We ran HSE06 on RbKP$_6$ (space group P4/mcc, #124) and found that its relative energy vs. I422 ordering is -1.381 meV per atom.